DFT results

Crystal  Space group  Method  Remark  Result
monoclinic GaAl2P3  Cc, monoclinic  GGA-PBE  doubtful  electron effective mass 0.35 electron masses
Sr4RhNbO8  C2/m  GGA-PBE  doubtful: it includes the strain energy of another functional's geometry  formation energy -2.47 eV per atom